Calculated properties

crystal	case	functional	remark	binding energy of occupied level 11, counted from the highest, with levels of like energy grouped [eV]	binding energy of occupied level 12, counted from the highest, with levels of like energy grouped [eV]	binding energy of occupied level 13, counted from the highest, with levels of like energy grouped [eV]	binding energy of occupied level 14, counted from the highest, with levels of like energy grouped [eV]	binding energy of occupied level 15, counted from the highest, with levels of like energy grouped [eV]
gaseous SeO2Cl2	name: dichlorodioxoselenium	G0W0@ωB97X-D3(BJ)//ωB97X-D3(BJ)	not checked against measurements	21.5	26.9	27.7	31.0	33.7